Computed values

| formula | space group | theory | energy of formation [eV/atom] |
|---|---|---|---|
| Na₆CeO₅ | I4mm, tetragonal | r²SCAN | -2.01 |